1. rhombohedral H6HfPb in R-3m: DFT-PBE average DOS within approximately ±0.2 eV of the Fermi level 0.142 states/eV per atom